Simulation summary

- Co_Mo defect in a free-standing 2H-MoS₂ monolayer: HSE06 (remark: such sites, shapes and spins missed their lab check) M_tot (spin only, q = +2) 1 μB, shortest Co–S bond length, charge state +2 2.29 Å, Co Bader charge, charge state +2 0.71 e, M_tot (spin only, q = +1) 2 μB, shortest Co–S bond length, charge state +1 2.27 Å, Co Bader charge, charge state +1 0.73 e
- threefold-coordinated Si atom with one dangling bond and three O neighbours, near the interface between SiO₂ and Si(001), 3.1 Å into the a-SiO₂ from interface 1: HSE06 (remark: one site in one model) total spin magnetisation in charge state +1 0.00 μB, nearest-neighbor distance of the Si atom, to O, charge state +1 1.574 Å, IAO atomic charge of Si for the defect in charge state +1 1.84 e
- H interstitial (H_i) near the interface, m-HfO₂(001) on a-SiO₂, 0.5 Å inside a-SiO₂ from interface 1, coordinated by 1 O (q = +1) or 2 Hf (q = -1): HSE06 (remark: one site in one model) total spin magnetisation in charge state +1 0.00 μB, nearest-neighbor distance of the H atom, to O, charge state +1 0.964 Å, IAO atomic charge of H for the defect in charge state +1 0.41 e
- oxygen vacancy near the a-Al₂O₃/a-InGaZnO₄ interface, z = 2.5 Å into a-InGaZnO₄ (z = 0 at interface 2), bonding neighbors: 1 Ga, 2 In, 1 Zn: HSE06 (remark: one site in one model) total spin magnetisation in charge state +1 1 μB, shortest distance between neighbouring atoms across the vacancy, Zn-In, charge state +1 3.36 Å, Hirshfeld spin on the main spin-bearing atom, Ga, q = +1 0.34 μB
- interstitial H near the interface of amorphous SiO₂ on amorphous InGaZnO₄ (model 2), 0.9 Å inside a-SiO₂ from interface 2, coordinated by 1 O (q = +1) or 1 Zn (q = -1): HSE06 (remark: one site in one model) total spin magnetisation in charge state 0 1 μB, nearest-neighbor distance of the H atom, to Zn, charge state 0 1.856 Å, IAO atomic charge of H for the defect in charge state 0 -0.04 e, Hirshfeld spin on the main spin-bearing atom, H, q = 0 0.52 μB
- one H atom on free-standing pristine graphene, where it lands: HSE06-D3(BJ) on r2SCAN+rVV10 geometries net spin magnetisation 1 μB
- Ga dangling bond (backed by three N) with Si in place of the Ga near the interface of SiO2 on the polar faces of GaN, d = 0.7 Å into GaN, interface 1: Ga-polar GaN(0001)/SiO₂: HSE06 (remark: one site in one model) total spin magnetisation in charge state 0 0.00 μB, nearest-neighbor distance of the Si atom, to N, charge state 0 1.854 Å, IAO atomic charge of Si for the defect in charge state 0 0.73 e
- interstitial O atom in the vicinity of the a-Al₂O₃/a-InGa₃Zn₂O₈ interface, 6.4 Å into the amorphous InGa3Zn2O8 from interface 2, bonded to 1 O at charge +2, bonded to 1 Ga + 2 In + 1 Zn at charge -2: HSE06 (remark: one site in one model; the defect moves or rebonds away from this site) total spin magnetisation in charge state -1 1 μB, nearest-neighbor distance of the O atom, to Ga, charge state -1 1.917 Å, IAO atomic charge of O for the defect in charge state -1 -0.90 e, Hirshfeld spin on the main spin-bearing atom, O, q = -1 0.84 μB
- near-interfacial V_O defect with one S atom added, a-HfO₂ on a-In₃GaZn₂O₈, 0.5 Å into the a-In₃GaZn₂O₈ from interface 1: HSE06 (remark: one site in one model) total spin magnetisation in charge state +1 1 μB, nearest-neighbor distance of the S atom, to Zn, charge state +1 2.229 Å, IAO atomic charge of S for the defect in charge state +1 -0.38 e, Hirshfeld spin on the main spin-bearing atom, S, q = +1 0.58 μB
- O vacancy with added H near the interface of La-doped HfO2/SiO2 on Si(001), 0.2 Å into the amorphous HfO2 from interface 2, the first interface of SiO2 with HfO2: HSE06 (remark: one site in one model; the passivant doesn't stay bonded at the defect; its depth differs with its charge) total spin magnetisation in charge state +3 0.00 μB, nearest-neighbor distance of the H atom, to O, charge state +3 1.005 Å, IAO atomic charge of H for the defect in charge state +3 0.36 e
- H added to a threefold-coordinated C atom (bonded to three Si) near the 4H-SiC(112̄0)–SiO₂ interface, 0.9 Å deep in the 4H-SiC, measured from interface 2: HSE06 (remark: one site in one model) total spin magnetisation in charge state 0 0.00 μB
- an adatom of H on free-standing monolayer WS2 (2H) under 2% biaxial compression: HSE06 (remark: such sites, shapes and spins missed their lab check) M_tot (spin only, q = +1) 0.0 μB, shortest H–S bond length, charge state +1 1.35 Å, height of the H atom above the outermost atomic plane (q = +1) 1.26 Å, H Bader charge, charge state +1 0.12 e, M_tot (spin only, q = 0) 1 μB, shortest H–S bond length, charge state 0 1.41 Å
- interstitial aluminum within the layer of free-standing single-layer 2H-WSe₂: HSE06 (remark: the same atoms are lower as another defect; the spin is unsure; such sites, shapes and spins missed their lab check) M_tot (spin only, q = +1) 2 μB
- oxygen vacancy near the a-ZrO₂/a-Al₂O₃ interface, at a depth of 4.2 Å in amorphous ZrO₂ from interface 1, 3-fold coordinated by Zr: HSE06 (remark: one site in one model) total spin magnetisation in charge state +1 1 μB, R_min(Zr-Zr) across the vacancy (charge +1) 3.37 Å, Hirshfeld spin on the main spin-bearing atom, Zr, q = +1 0.33 μB
- hydrogen interstitial near the interface between orthorhombic Hf₀.₅Zr₀.₅O₂(100) and amorphous Al₂O₃, 2.5 Å inside a-Al₂O₃ from interface 2, coordinated by 1 O (q = +1) or 2 Al (q = -1): HSE06 (remark: one site in one model) total spin magnetisation in charge state -1 0.00 μB, nearest-neighbor distance of the H atom, to Al, charge state -1 1.689 Å, IAO atomic charge of H for the defect in charge state -1 -0.27 e
- near-interface N vacancy in Si₃N₄/Si(001), at a depth of 1.6 Å in amorphous Si₃N₄ from interface 2, 3-fold coordinated by Si: HSE06 (remark: one site in one model) total spin magnetisation in charge state -1 0.00 μB, R_min(Si-Si) across the vacancy (charge -1) 2.50 Å